Computed values

Calculations on YSc2Cu3O6 (space group C2/m) with WC (remark: doubtful: it includes the strain energy of another functional's geometry) yield a formation energy of -2.4 eV per atom.
Calculations on PdRhIn₂ (space group Fm3̄m) with PET-OMat-S (machine-learned potential) yield a formation energy of -0.4 eV per atom.